Relaxed structures from a DFT study of interstitial Zn in Mg3CdTe4 (P-43m)

They can include metastable forms and reference structures, such as a clean host or a free molecule. Learned potentials proposed many of the starting structures, and made any amorphous part.

A periodic cell (Cd6Mg18Te24Zn, charge +2), relaxed in r2SCAN+rVV10:
49
Lattice="6.4584 -6.4584 6.4584 6.4584 -6.4584 -6.4584 6.4584 12.9167 0" pbc="T T T"
Te 8.144 -4.805 -4.82
Te 11.271 -1.684 -4.805
Te 11.309 4.814 -4.789
Mg 9.705 -6.58 -3.256
Mg 6.341 -3.26 -3.253
Zn 9.699 -3.243 -3.269
Mg 9.692 0.101 -3.254
Mg 12.941 3.202 -3.225
Mg 9.676 6.438 -3.235
Te 11.271 -4.802 -1.701
Te 8.122 -1.681 -1.703
Te 4.847 1.604 -1.692
Te 1.683 -1.674 -1.639
Te 14.598 -1.636 -1.632
Te 11.311 1.617 -1.64
Te 8.114 4.759 -1.642
Te 14.566 4.791 -1.643
Te 11.28 8.042 -1.637
Mg 3.25 3.222 -0.12
Cd 6.628 6.578 -0.145
Mg 16.188 -3.207 0.001
Cd 12.955 -0.008 -0.018
Mg 9.752 3.227 -0.007
Mg 16.121 3.189 -0.002
Cd 12.921 6.408 -0.021
Mg 9.697 9.626 -0.007
Cd 13.023 -6.577 0.074
Mg 9.693 -3.239 0.076
Cd 6.385 0.077 0.072
Te 11.246 -8.092 1.599
Te 8.091 -4.862 1.601
Te 14.544 -4.791 1.589
Te 4.855 -1.693 1.596
Te 11.311 -1.633 1.606
Te 8.153 1.607 1.597
Te 14.558 1.609 1.641
Te 11.316 4.801 1.64
Te 8.127 8.061 1.675
Mg 9.666 -6.469 3.206
Mg 6.493 -3.268 3.196
Mg 12.915 -3.22 3.2
Mg 9.739 -0.012 3.202
Mg 6.599 3.222 3.211
Mg 12.937 3.204 3.222
Mg 9.746 6.428 3.234
Te 4.846 -4.796 4.817
Te 8.104 -1.631 4.76
Te 11.276 1.626 4.826
Cd 12.804 6.309 6.31

A periodic cell (Cd6Mg18Te24Zn), relaxed in r2SCAN+rVV10:
49
Lattice="6.4584 -6.4584 6.4584 6.4584 -6.4584 -6.4584 6.4584 12.9167 0" pbc="T T T"
Te 7.987 -4.87 -4.869
Te 11.277 -1.545 -4.862
Te 8.081 1.627 -4.829
Te 11.225 4.794 -4.843
Mg 9.667 -6.443 -3.242
Mg 6.397 -3.286 -3.247
Mg 12.83 -3.248 -3.248
Mg 9.689 0.028 -3.245
Mg 12.877 3.226 -3.246
Mg 9.657 6.438 -3.243
Te 8.159 -1.742 -1.726
Te 14.511 -1.666 -1.669
Te 4.829 1.598 -1.677
Te 14.529 4.813 -1.664
Te 11.27 1.635 -1.63
Te 8.071 4.809 -1.642
Te 11.238 8.066 -1.631
Te 11.281 -4.875 -1.544
Cd 6.565 -0.114 -0.119
Cd 12.929 -6.525 0.047
Mg 9.688 -3.267 0.047
Mg 16.106 -3.25 -0.031
Cd 12.909 -0.019 -0.021
Mg 3.223 3.209 0.03
Mg 9.677 3.227 -0.007
Mg 16.107 3.213 -0.024
Cd 12.897 6.435 -0.022
Cd 6.464 6.508 -0.049
Mg 9.662 9.682 -0.014
Zn 4.87 1.53 1.549
Te 11.242 -8.138 1.631
Te 8.049 -4.844 1.633
Te 4.843 -1.672 1.606
Te 11.269 -1.629 1.632
Te 8.1 1.605 1.613
Te 14.532 1.617 1.619
Te 11.261 4.819 1.623
Te 8.075 8.11 1.629
Mg 9.662 -6.477 3.197
Mg 6.444 -3.256 3.242
Mg 12.904 -3.232 3.201
Mg 9.674 -0.019 3.232
Mg 12.906 3.227 3.199
Mg 9.641 6.436 3.201
Te 8.093 -1.667 4.824
Te 11.258 1.65 4.786
Te 14.529 4.813 4.806
Te 11.223 8.081 4.787
Cd 12.827 6.416 6.409

A periodic cell (Cd6Mg18Te24Zn, charge -2), relaxed in r2SCAN+rVV10:
49
Lattice="6.4584 -6.4584 6.4584 6.4584 -6.4584 -6.4584 6.4584 12.9167 0" pbc="T T T"
Te 7.86 -4.885 -4.866
Te 11.267 -1.441 -4.846
Te 8.066 1.707 -4.777
Te 11.17 4.777 -4.775
Mg 9.882 -6.104 -3.382
Mg 12.627 -3.353 -3.338
Mg 6.363 -3.254 -3.252
Mg 9.655 6.548 -3.251
Mg 9.729 0.152 -3.21
Mg 12.961 3.352 -3.175
Te 8.424 -1.942 -1.984
Te 4.767 1.797 -1.832
Te 8.105 -7.866 -1.666
Te 14.39 -1.649 -1.682
Te 8.089 4.893 -1.662
Te 11.279 1.79 -1.59
Te 11.194 8.156 -1.588
Te 17.665 1.56 -1.533
Te 11.35 -4.852 -1.358
Mg 9.631 -9.572 -0.081
Cd 6.636 -0.655 -0.133
Cd 6.441 -6.39 -0.008
Mg 16.034 -3.185 -0.044
Cd 19.26 -0.148 -0.006
Cd 12.917 0.078 -0.043
Cd 6.448 6.516 -0.05
Cd 13.01 -6.568 0.117
Mg 9.719 -3.197 0.114
Mg 9.683 3.365 0.066
Mg 9.632 9.723 0.102
Mg 3.408 3.006 0.272
Zn 5.361 1.099 1.152
Te 11.226 -1.436 1.639
Te 14.53 1.73 1.604
Te 11.197 -8.076 1.677
Te 7.994 -4.724 1.662
Te 11.28 4.961 1.684
Te 7.991 8.101 1.659
Te 8.242 1.861 1.794
Te 4.452 -2.019 2.157
Mg 9.636 -6.341 3.212
Mg 12.848 -3.085 3.164
Mg 12.884 3.292 3.218
Mg 9.591 0.06 3.337
Mg 9.575 6.485 3.277
Mg 6.465 -3.242 3.45
Te 8.106 -8.08 4.817
Te 11.268 1.72 4.839
Te 8.204 -1.716 4.997

A periodic cell (Cd6Mg18Te24Zn, charge -1, atomic moments summing to 0.5 μB), relaxed in r2SCAN+rVV10 with forces of up to 0.17 eV/Å left:
49
Lattice="6.4584 -6.4584 6.4584 6.4584 -6.4584 -6.4584 6.4584 12.9167 0" pbc="T T T"
Te 7.943 -4.852 -4.831
Te 11.271 -1.513 -4.827
Te 8.089 1.664 -4.781
Te 11.197 4.81 -4.784
Mg 9.77 -6.328 -3.289
Mg 6.396 -3.252 -3.215
Mg 12.805 -3.258 -3.241
Mg 9.715 0.074 -3.202
Mg 12.91 3.302 -3.195
Mg 9.629 6.491 -3.219
Te 4.764 1.698 -1.772
Te 8.122 -7.994 -1.671
Te 8.219 -1.76 -1.749
Te 14.478 -1.632 -1.648
Te 17.671 1.616 -1.592
Te 11.271 1.726 -1.599
Te 8.058 4.86 -1.61
Te 11.21 8.108 -1.612
Te 8.069 11.298 -1.612
Te 11.32 -4.851 -1.467
Cd 6.584 -0.171 -0.1
Mg 9.64 -9.639 -0.012
Cd 6.459 -6.417 -0.034
Mg 16.079 -3.206 -0.006
Cd 12.902 0.047 -0.013
Cd 19.273 -0.047 0.011
Cd 6.44 6.533 0.004
Cd 12.952 -6.515 0.103
Mg 9.713 -3.231 0.084
Mg 3.255 3.169 0.103
Mg 9.688 3.313 0.051
Mg 9.633 9.687 0.051
Zn 5.077 1.439 1.395
Te 8.031 -4.791 1.644
Te 14.518 1.687 1.641
Te 11.23 -8.105 1.673
Te 4.778 -1.797 1.739
Te 11.267 -1.545 1.652
Te 8.215 1.725 1.731
Te 11.295 4.91 1.651
Te 8.041 8.12 1.682
Mg 9.627 -6.427 3.211
Mg 12.883 -3.167 3.207
Mg 12.888 3.279 3.234
Mg 9.633 6.468 3.244
Mg 6.443 -3.262 3.335
Mg 9.676 0.02 3.31
Te 11.271 1.7 4.845
Te 8.113 -1.662 4.9

A periodic cell (Cd6Mg18Te24Zn, charge +1, atomic moments summing to 0.5 μB), relaxed in r2SCAN+rVV10:
49
Lattice="6.4584 -6.4584 6.4584 6.4584 -6.4584 -6.4584 6.4584 12.9167 0" pbc="T T T"
Te 8.073 -4.841 -4.854
Te 8.095 1.648 -4.807
Te 11.274 4.813 -4.821
Mg 9.668 -6.516 -3.214
Mg 6.4 -3.237 -3.222
Zn 9.694 -3.231 -3.24
Mg 9.708 0.059 -3.217
Mg 12.911 3.229 -3.235
Mg 9.7 6.465 -3.239
Te 1.656 -1.656 -1.652
Te 4.828 1.637 -1.657
Te 17.72 1.651 -1.651
Te 8.118 4.811 -1.652
Te 11.299 -4.843 -1.605
Te 8.084 -1.619 -1.612
Te 14.554 -1.625 -1.618
Te 11.299 1.64 -1.616
Te 14.531 4.813 -1.622
Te 11.282 8.082 -1.62
Mg 3.232 3.234 -0.062
Cd 6.546 6.547 -0.101
Mg 3.234 -3.231 0.001
Mg 16.142 -3.229 0.001
Cd 12.936 0.014 0.014
Mg 9.702 3.242 -0.002
Mg 16.129 3.217 -0.003
Cd 12.899 6.439 0.01
Cd 12.986 -6.538 0.083
Mg 9.688 -3.231 0.076
Cd 6.394 0.07 0.078
Te 11.252 -8.1 1.642
Te 8.078 -4.838 1.634
Te 11.298 -1.624 1.636
Te 8.115 1.647 1.64
Te 14.557 1.637 1.647
Te 4.852 4.847 1.605
Te 11.272 4.826 1.645
Te 8.099 8.11 1.642
Te 4.818 -1.644 1.65
Mg 9.675 -6.452 3.229
Mg 6.457 -3.245 3.227
Mg 12.92 -3.211 3.232
Mg 9.7 -0.001 3.221
Mg 6.515 3.238 3.24
Mg 12.914 3.23 3.215
Mg 9.674 6.456 3.222
Te 8.094 -1.634 4.794
Te 11.26 1.651 4.807
Cd 12.838 6.372 6.359

A periodic cell (Cd6Mg18Te24Zn), relaxed in r2SCAN+rVV10 with forces of up to 0.14 eV/Å left:
49
Lattice="6.4584 -6.4584 6.4584 6.4584 -6.4584 -6.4584 6.4584 12.9167 0" pbc="T T T"
Te 8.083 -4.885 -4.822
Te 11.262 -1.698 -4.832
Te 8.104 1.536 -4.8
Te 11.315 4.774 -4.795
Mg 9.699 -6.505 -3.243
Mg 6.465 -3.287 -3.225
Mg 12.954 -3.303 -3.168
Mg 9.699 -0.074 -3.2
Mg 6.475 3.155 -3.236
Mg 12.935 3.189 -3.201
Mg 9.718 6.418 -3.229
Te 8.099 4.78 -1.662
Te 11.286 -4.889 -1.62
Te 8.113 -1.717 -1.626
Te 4.85 1.573 -1.619
Te 11.313 1.562 -1.625
Te 14.595 4.772 -1.637
Te 11.305 8.042 -1.616
Te 8.115 11.25 -1.607
Te 14.544 -1.688 -1.495
Cd 6.385 6.499 -0.076
Cd 6.548 -6.474 -0.015
Cd 12.91 -6.53 0.017
Mg 3.261 -3.259 0.002
Mg 9.708 -3.284 0.021
Cd 6.477 -0.088 -0.004
Mg 3.221 3.147 -0.003
Mg 9.759 3.177 0.01
Mg 16.172 3.168 -0.006
Mg 16.154 -3.287 0.083
Cd 12.921 -0.022 0.094
Te 8.115 1.509 1.629
Zn 7.982 4.748 1.577
Te 11.408 4.791 1.616
Te 8.073 8.103 1.603
Te 11.28 -8.155 1.651
Te 8.125 -4.856 1.67
Te 4.844 -1.686 1.652
Te 11.284 -1.697 1.667
Te 14.586 1.613 1.667
Mg 9.705 -6.508 3.248
Mg 9.63 6.327 3.176
Mg 6.436 -3.307 3.252
Mg 9.671 -0.104 3.253
Mg 12.963 3.203 3.252
Te 8.071 -1.715 4.847
Te 11.222 1.642 4.777
Te 11.237 7.995 4.793
Cd 12.897 6.418 6.445

A periodic cell (Cd12Mg36Te48Zn, charge +2), relaxed in r2SCAN+rVV10:
97
Lattice="6.4584 12.9167 6.4584 6.4584 6.4584 -12.9167 -6.4584 12.9167 -6.4584" pbc="T T T"
Te 1.605 17.727 -14.539
Cd 6.437 12.933 -12.928
Mg 3.218 16.125 -12.935
Cd -0.026 19.363 -12.911
Mg 3.222 22.61 -12.811
Te 4.805 11.296 -11.312
Te 1.632 14.553 -11.293
Te -1.654 17.733 -11.292
Te 4.794 17.757 -11.312
Te 1.608 20.992 -11.276
Te 4.842 24.223 -11.29
Mg 6.327 9.677 -9.699
Mg 3.202 12.906 -9.708
Mg -0.015 16.141 -9.725
Mg 6.471 16.191 -9.714
Mg 3.228 19.386 -9.686
Mg 6.444 22.617 -9.678
Mg 3.234 25.818 -9.675
Mg 6.458 29.039 -9.69
Te 4.826 14.562 -8.159
Te 4.797 8.069 -8.085
Te 1.628 11.287 -8.103
Te 8.124 11.259 -8.146
Te -1.621 14.534 -8.122
Te 1.639 17.708 -8.114
Te 8.095 17.772 -8.113
Te 4.811 21.015 -8.102
Te 1.626 24.191 -8.101
Te 8.085 24.205 -8.105
Te 4.813 27.47 -8.106
Mg -3.234 16.151 -6.603
Cd 0.16 19.547 -6.626
Mg 3.198 9.682 -6.479
Cd 0.006 12.915 -6.469
Mg 3.263 16.148 -6.47
Mg 9.684 16.182 -6.482
Cd 6.459 19.4 -6.472
Mg 3.238 22.62 -6.467
Mg 9.649 22.612 -6.461
Cd 6.452 25.842 -6.475
Cd 6.351 13.048 -6.372
Te 4.832 11.254 -4.857
Te 1.662 14.547 -4.856
Te 1.632 8.091 -4.836
Te -1.619 11.269 -4.849
Te -4.802 14.579 -4.812
Te 8.135 14.552 -4.842
Te -1.665 17.726 -4.812
Te 4.844 17.74 -4.848
Te 11.275 17.745 -4.8
Te 1.652 21.023 -4.795
Te 8.079 21.02 -4.826
Te 4.827 24.204 -4.84
Mg 3.21 6.444 -3.262
Mg 3.261 12.926 -3.26
Mg 6.469 16.145 -3.252
Zn -3.237 16.156 -3.286
Mg 3.235 25.843 -3.273
Mg -0.01 9.661 -3.249
Mg 6.459 9.691 -3.227
Mg -3.244 12.793 -3.242
Mg 0.129 16.169 -3.242
Mg 3.273 19.366 -3.24
Mg 9.645 19.381 -3.233
Mg -0.002 22.642 -3.247
Mg 6.448 22.617 -3.239
Te 1.599 4.844 -1.656
Te -1.644 8.095 -1.65
Te 4.775 8.106 -1.657
Te 1.635 11.291 -1.695
Te -1.673 14.595 -1.687
Te 4.835 14.553 -1.665
Te 8.084 17.732 -1.648
Te 1.659 17.775 -1.627
Te -1.603 21.05 -1.622
Te 4.829 21.017 -1.648
Te 1.673 24.201 -1.647
Mg 3.223 9.732 -0.007
Cd 6.466 12.931 -0.022
Mg 9.677 16.144 -0.021
Mg 3.266 16.159 -0.032
Cd 0.024 19.403 0.011
Cd 6.46 19.375 -0.022
Mg 3.238 22.579 -0.003
Cd 0.118 12.827 0.082
Te 1.618 8.128 1.599
Te 4.824 11.309 1.62
Te 1.636 14.603 1.611
Te 8.093 14.555 1.616
Te 4.828 17.748 1.615
Te 1.65 21.015 1.644
Mg 3.24 6.603 3.22
Mg 3.218 12.936 3.199
Mg 6.463 16.151 3.185
Mg 3.235 19.359 3.223
Te 4.803 14.595 4.797
Cd 6.296 12.776 6.284

A periodic cell (Cd12Mg36Te48Zn), relaxed in r2SCAN+rVV10:
97
Lattice="6.4584 12.9167 6.4584 6.4584 6.4584 -12.9167 -6.4584 12.9167 -6.4584" pbc="T T T"
Te 1.542 20.994 -17.748
Mg 0.014 16.137 -16.149
Te 1.655 17.734 -14.566
Te 4.828 20.997 -14.443
Cd 0.015 12.914 -12.926
Mg -3.217 16.141 -12.918
Mg 3.243 16.14 -12.929
Cd 6.493 19.345 -12.868
Cd 0.022 19.358 -12.92
Mg 3.222 22.615 -12.875
Te 4.839 11.279 -11.312
Te 1.654 14.545 -11.293
Te -1.62 17.735 -11.289
Te 4.827 17.714 -11.272
Te 1.631 20.998 -11.271
Te 4.835 24.211 -11.271
Mg 6.432 9.691 -9.679
Mg 3.266 12.917 -9.724
Mg 9.678 12.953 -9.672
Mg 0.025 16.146 -9.711
Mg 6.462 16.135 -9.683
Mg 3.242 19.367 -9.695
Mg 0.01 22.61 -9.694
Mg 6.467 22.599 -9.693
Mg 3.239 25.837 -9.683
Te 1.714 11.205 -8.166
Te 4.834 8.062 -8.092
Te 8.107 11.267 -8.102
Te -1.6 14.526 -8.136
Te 4.83 14.537 -8.097
Te 1.646 17.737 -8.097
Te 8.099 17.728 -8.096
Te 4.831 21.004 -8.103
Te 1.645 24.199 -8.096
Te 8.104 24.192 -8.101
Te 4.835 27.469 -8.094
Cd 0.125 12.82 -6.562
Cd 6.469 12.907 -6.463
Mg 3.256 16.15 -6.47
Mg 9.683 16.132 -6.456
Cd 12.876 19.341 -6.488
Cd 0.036 19.423 -6.488
Cd 6.461 19.363 -6.471
Mg 3.247 22.605 -6.469
Mg 9.698 22.592 -6.472
Mg 3.263 9.647 -6.449
Mg -3.212 16.139 -6.414
Zn -1.558 14.463 -4.897
Te 1.65 8.072 -4.826
Te -1.596 11.241 -4.849
Te 4.832 11.275 -4.834
Te 1.687 14.532 -4.842
Te 8.093 14.54 -4.82
Te 4.834 17.74 -4.824
Te 11.278 17.71 -4.824
Te -1.624 17.85 -4.832
Te 1.667 21.02 -4.825
Te 8.112 20.983 -4.845
Te 4.848 24.19 -4.835
Mg 6.463 22.563 -3.264
Mg 3.237 25.814 -3.251
Mg 0.012 3.225 -3.236
Mg -3.216 6.45 -3.236
Mg 3.244 6.441 -3.229
Mg 0.028 9.664 -3.225
Mg -3.221 12.949 -3.229
Mg 3.255 12.901 -3.221
Mg -0.053 16.138 -3.235
Mg 6.463 16.14 -3.232
Mg 3.227 19.358 -3.23
Mg 9.698 19.356 -3.236
Mg 0.011 22.593 -3.236
Te 4.83 8.103 -1.66
Te 1.657 4.801 -1.637
Te -1.625 8.087 -1.643
Te 1.648 11.274 -1.63
Te 4.831 14.551 -1.634
Te 1.626 17.721 -1.647
Te 8.102 17.729 -1.639
Te -1.624 21.019 -1.626
Te 4.834 20.992 -1.647
Te 1.646 24.189 -1.641
Cd 0.024 6.454 -0.018
Mg 3.246 9.676 0
Cd 6.467 12.915 -0.002
Mg 3.232 16.145 -0.007
Cd 0.013 19.371 -0.003
Cd 6.469 19.365 -0.006
Mg 3.239 22.582 -0.014
Te 1.631 8.103 1.63
Te 4.838 11.273 1.63
Te 8.104 14.547 1.631
Te 1.662 14.552 1.646
Te 4.834 17.733 1.626
Te 1.65 21.003 1.634
Mg 3.237 12.899 3.223
Te 4.821 14.547 4.796

A periodic cell (Cd12Mg36Te48Zn, charge +1, atomic moments summing to 0.5 μB), relaxed in r2SCAN+rVV10:
97
Lattice="6.4584 12.9167 6.4584 6.4584 6.4584 -12.9167 -6.4584 12.9167 -6.4584" pbc="T T T"
Mg 3.214 19.294 -16.154
Te 1.618 17.735 -14.542
Cd 0.006 12.92 -12.925
Mg 3.224 16.127 -12.921
Cd -0.018 19.362 -12.904
Mg 3.233 22.602 -12.844
Te 4.825 11.283 -11.297
Te 1.637 14.546 -11.284
Te -1.647 17.73 -11.279
Te 4.805 17.724 -11.281
Te 1.626 20.999 -11.279
Te 4.838 24.21 -11.283
Mg 6.383 9.672 -9.696
Mg 3.218 12.907 -9.698
Mg 0 16.138 -9.707
Mg 6.464 16.146 -9.695
Mg 3.242 19.374 -9.684
Mg 6.468 22.611 -9.677
Mg 3.236 25.839 -9.676
Mg 6.454 29.047 -9.688
Te 4.816 8.077 -8.088
Te 1.633 11.278 -8.101
Te 8.069 11.3 -8.077
Te -1.624 14.539 -8.103
Te 4.804 14.562 -8.125
Te 1.65 17.713 -8.112
Te 8.09 17.738 -8.099
Te 4.828 21.012 -8.101
Te 1.639 24.202 -8.097
Te 8.101 24.206 -8.097
Te 4.822 27.473 -8.088
Cd 0.101 19.474 -6.574
Mg 3.211 9.682 -6.463
Cd 0.008 12.909 -6.469
Mg -3.226 16.146 -6.544
Mg 3.243 16.148 -6.455
Mg 9.681 16.149 -6.464
Cd 6.461 19.378 -6.461
Mg 3.249 22.619 -6.471
Mg 9.674 22.602 -6.462
Cd 6.383 12.992 -6.392
Te -4.85 14.518 -4.866
Te -1.597 17.77 -4.871
Te 1.629 8.09 -4.829
Te -1.627 11.282 -4.837
Te 4.81 11.259 -4.822
Te 1.635 14.547 -4.838
Te 8.11 14.563 -4.81
Te 4.829 17.743 -4.829
Te 11.273 17.732 -4.809
Te 1.658 21.02 -4.825
Te 8.096 21.008 -4.827
Te 4.839 24.203 -4.833
Zn -3.223 16.147 -3.263
Mg 0.005 22.608 -3.251
Mg 3.239 25.832 -3.255
Mg -3.222 6.457 -3.231
Mg 3.218 6.453 -3.248
Mg -0.003 9.675 -3.24
Mg 6.463 9.7 -3.227
Mg 3.239 12.924 -3.236
Mg 0.074 16.157 -3.237
Mg 6.452 16.151 -3.227
Mg 3.251 19.379 -3.235
Mg 9.667 19.369 -3.23
Mg 6.462 22.604 -3.24
Te 4.799 8.105 -1.662
Te 1.648 11.269 -1.669
Te 1.659 24.187 -1.654
Te 1.62 4.829 -1.641
Te -1.636 8.096 -1.642
Te -1.613 14.521 -1.622
Te 4.824 14.552 -1.64
Te 8.089 17.736 -1.634
Te 1.642 17.757 -1.631
Te -1.615 21.014 -1.63
Te 4.832 21.015 -1.643
Cd -0.007 6.465 -0.01
Mg 3.228 9.693 -0.003
Cd 6.462 12.922 -0.007
Mg 9.679 16.143 -0.003
Mg 3.249 16.154 -0.006
Cd 0.022 19.388 0.013
Cd 6.458 19.376 -0.008
Mg 3.238 22.591 -0.005
Cd 0.078 12.839 0.065
Te 1.636 8.086 1.625
Te 4.827 11.28 1.622
Te 8.094 14.549 1.632
Te 1.649 14.577 1.635
Te 4.827 17.748 1.63
Te 1.65 21.019 1.644
Mg 3.248 6.524 3.224
Mg 3.224 12.903 3.215
Mg 6.459 16.147 3.206
Te 4.809 14.569 4.799
Cd 6.362 12.817 6.348

A periodic cell (Cd6Mg18Te24Zn, charge +2), relaxed in r2SCAN+rVV10:
49
Lattice="6.4584 -6.4584 6.4584 6.4584 -6.4584 -6.4584 6.4584 12.9167 0" pbc="T T T"
Te 8.099 -4.783 -4.856
Te 11.306 -1.618 -4.778
Te 8.145 1.685 -4.782
Te 11.334 4.852 -4.777
Mg 9.728 -6.436 -3.37
Mg 6.53 -3.251 -3.183
Mg 9.756 0.058 -3.208
Mg 12.904 3.185 -3.247
Mg 6.486 3.264 -3.206
Mg 9.674 6.435 -3.213
Te 4.799 -4.775 -1.671
Te 8.093 -1.566 -1.67
Te 8.188 -8.001 -1.564
Te 11.268 -4.866 -1.56
Te 14.594 -1.647 -1.569
Te 4.857 1.664 -1.624
Te 11.323 1.668 -1.577
Te 8.103 4.832 -1.595
Te 8.108 11.256 -1.621
Cd 13.143 -6.455 0.019
Zn 9.723 -6.406 0.005
Mg 16.228 -3.219 0.034
Mg 9.696 -3.056 -0.004
Cd 0.038 -0.028 0.01
Cd 6.476 0.039 0.004
Cd 12.948 0.004 0.013
Mg 16.181 3.078 -0.018
Mg 9.669 3.223 0.021
Mg 3.298 3.251 0.026
Cd 6.49 6.471 0.039
Cd 12.727 6.46 -0.013
Mg 9.682 9.68 0.026
Te 11.264 -8.047 1.563
Te 8.154 -4.875 1.565
Te 4.878 -1.656 1.607
Te 11.318 -1.607 1.659
Te 8.094 1.625 1.673
Te 14.573 1.627 1.654
Te 11.277 4.79 1.666
Te 8.133 8.096 1.683
Mg 9.752 0.049 3.243
Mg 12.942 3.21 3.239
Mg 6.562 3.322 3.201
Mg 6.447 -3.167 3.293
Mg 9.692 6.428 3.25
Mg 9.719 -6.465 3.356
Te 4.893 -4.87 4.79
Te 8.181 -1.651 4.799
Te 11.331 1.641 4.861

A periodic cell (Cd6Mg18Te24Zn), relaxed in r2SCAN+rVV10:
49
Lattice="6.4584 -6.4584 6.4584 6.4584 -6.4584 -6.4584 6.4584 12.9167 0" pbc="T T T"
Te 7.989 -4.933 -4.946
Te 11.253 4.77 -4.858
Te 8.125 1.603 -4.743
Mg 9.736 6.467 -3.261
Mg 9.654 -6.401 -3.189
Mg 6.519 -3.25 -3.209
Zn 9.697 -3.236 -3.23
Mg 12.851 -3.21 -3.201
Mg 9.725 -0.057 -3.194
Mg 6.457 3.233 -3.223
Mg 12.91 3.229 -3.239
Te 8.145 4.82 -1.688
Te 4.846 -4.815 -1.632
Te 14.528 -1.642 -1.63
Te 11.29 1.627 -1.624
Te 4.796 1.672 -1.63
Te 14.538 4.826 -1.629
Te 11.382 -4.931 -1.492
Te 8.004 -1.538 -1.503
Cd 6.563 6.572 -0.142
Mg 9.69 -9.685 -0.007
Mg 16.099 -3.272 -0.004
Mg 3.272 -3.188 -0.003
Mg 9.691 -3.232 -0.008
Cd 12.927 0.002 0.012
Mg 3.234 3.236 0.042
Mg 9.684 3.228 -0.005
Cd 12.907 6.454 0.006
Cd 13.016 -6.578 0.127
Cd 6.369 0.111 0.12
Te 4.936 4.939 1.514
Te 8.092 -4.819 1.626
Te 11.283 -1.64 1.63
Te 14.569 1.63 1.626
Te 11.261 4.833 1.624
Te 8.116 8.15 1.605
Te 11.279 -8.149 1.693
Te 4.789 -1.6 1.71
Te 8.087 1.695 1.691
Mg 9.694 -6.442 3.223
Mg 6.46 -3.23 3.231
Mg 9.681 -0.007 3.217
Mg 12.915 3.233 3.179
Mg 9.637 6.455 3.2
Te 8.128 -1.669 4.82
Te 11.256 1.674 4.766
Te 14.579 4.785 4.765
Te 11.233 8.1 4.77
Cd 12.817 6.347 6.319

A periodic cell (Cd6Mg18Te24Zn, charge +1, atomic moments summing to 0.6 μB), relaxed in r2SCAN+rVV10:
49
Lattice="6.4584 -6.4584 6.4584 6.4584 -6.4584 -6.4584 6.4584 12.9167 0" pbc="T T T"
Te 8.095 -4.831 -4.853
Te 11.289 -1.644 -4.821
Te 8.077 1.614 -4.847
Te 11.325 4.787 -4.797
Mg 13.051 3.058 -3.367
Mg 9.671 -6.466 -3.27
Mg 6.474 -3.232 -3.273
Mg 9.667 -0.007 -3.262
Mg 9.628 6.488 -3.326
Mg 12.885 -3.259 -3.212
Te 8.086 -1.64 -1.653
Te 11.298 1.655 -1.663
Te 8.13 4.789 -1.667
Zn 11.396 4.782 -1.687
Te 14.504 4.79 -1.673
Te 11.298 8.04 -1.685
Te 11.244 -4.855 -1.638
Te 14.561 -1.674 -1.646
Te 4.828 1.644 -1.636
Cd 6.434 6.402 -0.053
Mg 9.706 -9.698 -0.029
Cd 12.9 -6.478 -0.02
Mg 16.145 -3.265 0.005
Mg 3.256 -3.243 -0.05
Mg 9.696 -3.21 -0.023
Cd 0.03 -0.012 -0.023
Cd 6.427 -0.032 -0.024
Cd 12.919 -0.041 -0.034
Mg 9.603 3.125 0.048
Mg 3.231 3.235 -0.008
Cd 6.543 -6.367 0.067
Te 8.186 7.971 1.528
Te 11.263 -8.106 1.622
Te 4.805 -1.667 1.623
Te 11.287 -1.631 1.623
Te 14.524 1.645 1.565
Te 11.3 4.784 1.556
Te 8.141 -4.783 1.676
Te 8.035 1.57 1.67
Mg 9.711 -6.473 3.247
Mg 12.911 -3.256 3.193
Mg 6.436 -3.228 3.245
Mg 9.684 -0.029 3.236
Mg 12.918 3.2 3.209
Mg 9.715 6.389 3.221
Te 8.086 -1.648 4.822
Te 11.283 1.622 4.807
Te 14.551 4.79 4.798
Te 11.275 8.052 4.809

A periodic cell (Cd6Mg18Te24Zn, charge +1, atomic moments summing to 0.5 μB), relaxed in r2SCAN+rVV10:
49
Lattice="6.4584 -6.4584 6.4584 6.4584 -6.4584 -6.4584 6.4584 12.9167 0" pbc="T T T"
Te 8.077 -4.838 -4.826
Te 11.279 -1.628 -4.778
Te 8.096 1.633 -4.819
Te 11.33 4.777 -4.829
Mg 13.028 3.084 -3.411
Mg 9.645 -6.459 -3.225
Mg 12.869 -3.256 -3.183
Mg 6.487 -3.204 -3.249
Mg 9.681 0.026 -3.21
Mg 6.452 3.194 -3.23
Mg 9.735 6.387 -3.189
Te 11.24 -4.862 -1.601
Te 4.883 -4.843 -1.635
Te 14.564 -1.67 -1.644
Te 8.094 -1.616 -1.616
Te 4.831 1.642 -1.591
Te 11.345 1.67 -1.602
Te 8.109 4.758 -1.609
Te 14.477 4.772 -1.621
Te 8.094 11.258 -1.641
Zn 11.571 4.664 -1.409
Cd 12.92 -6.463 0.019
Mg 16.152 -3.26 -0.005
Mg 3.258 -3.237 -0.03
Mg 9.715 -3.19 0.002
Cd 6.421 -0.033 0.025
Cd 12.986 -0.032 0.031
Mg 3.234 3.228 0.044
Mg 16.15 3.186 0.025
Cd 6.424 6.398 -0.03
Cd 6.598 -6.274 0.123
Mg 9.566 3.108 0.093
Te 8.19 7.968 1.536
Te 11.266 -8.101 1.633
Te 11.312 -1.626 1.645
Te 11.339 4.777 1.567
Te 4.783 -1.656 1.666
Te 8.032 1.553 1.728
Te 14.615 1.576 1.677
Te 8.188 -4.734 1.752
Mg 12.962 3.172 3.228
Mg 9.718 6.39 3.222
Mg 9.734 -6.482 3.286
Mg 6.431 -3.195 3.284
Mg 9.699 -0.05 3.269
Te 11.293 1.618 4.814
Te 11.262 8.065 4.812
Te 8.097 -1.65 4.87
Cd 6.466 -6.46 6.436
